an adatom of Se on free-standing monolayer 2H-MoS2 | dielectric-dependent range-separated hybrid r2SCAN (remark: a charge is only barely stable; such values missed their lab check) | (1+/0) defect level above the top of the valence band 0.09 eV | donor ionization energy (1+/0) 2.66 eV | ε(+1/0) − E_vac -6.57 eV
monoclinic zirconia, O_i, charge -1, spin 1/2, about C1 symmetry, nucleus: Zr with 8 O at 2.06 to 2.37 Å, 2.36 Å from the atom with the most spin | DD-PBE0 on HSE06 geometries (remark: this charge is never the stable one; the isotropic part is numerically unsure by about 3 MHz; the isotropic part lacks core polarization) | a_iso(⁹¹Zr) 3.87 MHz
MgO in Fm-3m, Cl on O's site, charge +1 | r²SCAN | distance between Cl and its 6 nearest Mg neighbours 2.31 Å | spring constant along the Cl–Mg axis for each of the 6 nearest Mg atoms 5.4 eV/Å²
clean Si(001)-2×1, reaction NH3(g) → NH2* + H* (dissociative adsorption; NH2 goes to the Si atom and H to the Ge atom) at neighbouring atoms of two dimers in one row (bare Si and bare Ge), 2.36 nm² cell | RPBE//r2SCAN+rVV10 (remark: not checked against measurements; a state with two lone dangling bonds may have a lower, spin-polarized form) | ΔE_rxn from the separated reactants to the product -0.88 eV
Ti–Pd pair (neutral atoms, isolated), pair energy minus the sum of the isolated-atom energies, lowest state found | scalar-relativistic Hartree-Fock (remark: not checked against measurements) | interaction energy at a separation of 1.2 Å 46.07 eV | interaction energy at a separation of 1.3 Å 29.08 eV | interaction energy at a separation of 1.4 Å 18.38 eV | interaction energy at a separation of 1.5 Å 11.73 eV | interaction energy at a separation of 1.6 Å 7.609 eV | interaction energy at a separation of 1.8 Å 3.228 eV
dissociative attachment process e + WHCl3 → H + WCl3⁻ in the gas phase | B2GP-PLYP-D3(BJ)//ωB97X-D3(BJ) (remark: not checked against measurements) | thermochemical reaction threshold ΔE(0 K) 1.06 eV
gaseous InMe3(CO), name: carbonyltrimethylindium | ωB97M-V//ωB97X-D3(BJ) | contribution of carbon 2p atomic orbitals to the molecular orbital holding the excess electron in the relaxed anion 62 % | contribution of oxygen 2p atomic orbitals to the molecular orbital holding the excess electron in the relaxed anion 24 % | weight of the relaxed anion's excess-electron orbital outside the span of the occupied free-atom shells 7 % | √⟨r²⟩ of the excess-electron orbital at the anion's equilibrium structure 1.9 Å
rearranged form of bare monoclinic HfO2(001), recoil ejection of Hf from the surface, Hf bonded to 5 O atoms of the slab and 0.92 Å lower than the highest atom, initial velocity along the outward normal, 1.06 nm² supercell, T = 0 K | HSE06 on r2SCAN geometries (remark: not checked against measurements) | energy required to fully detach neutral Hf without re-optimisation of any atomic positions 23.26 eV
clean Ru(0001), tetrakis(dimethylamido)hafnium adsorbed on a full inhibitor layer of N,N-dimethylaniline (bound by PhNMe2 → C8H10N* + ½ H2; 1.9 per nm²), in-plane cell area 1.57 nm² | transition-state theory on rev-vdW-DF2//r2SCAN+rVV10 (remark: not checked against measurements; with estimated vibrations) | Arrhenius desorption activation energy of the intact molecule at 250 °C 0.65 eV | log10 of the molecular desorption rate constant in s⁻¹ at 150 °C 11.3 | log10 of the molecular desorption rate constant in s⁻¹ at 250 °C 12.8
the gas-phase reaction Si(CH3)3(OCH3) + SiH3OH → Si(CH3)3(OSiH3) + CH3OH, second reactant: a molecular model of a lone silanol, in its smallest model; surface modeled: silica | transition-state theory with Eckart tunneling on ωB97M-V//ωB97X-D3(BJ) (remark: not checked against measurements) | log₁₀ reaction probability per collision (100 °C, high-pressure limit) -20.6 | log₁₀ reaction probability per collision (200 °C, high-pressure limit) -17.6 | log₁₀ reaction probability per collision (300 °C, high-pressure limit) -15.6 | log₁₀ reaction probability per collision (400 °C, high-pressure limit) -14.2
gas-phase dissociation Hf(MeCp)2 → Hf(MeCp) + MeCp | ωB97M-V//ωB97X-D3(BJ) (remark: not checked against measurements; a ground state's spin is unsure) | D_0 4.45 eV
indium zinc oxide (amorphous, 2 In per 1 Zn), O atom (bonded to 3 In and 1 Zn; 3.14 Å from the defect) at interstitial H (charge +1; as a hydroxyl; nearest metals In at 2.4 Å, In at 2.7 Å, In at 2.8 Å, In at 2.9 Å and In at 3.3 Å) | HSE06 on r2SCAN geometries (remark: such values missed their lab check; a learned potential made the glass) | ¹⁷O NMR quadrupolar coupling parameter C_Q -3.51 MHz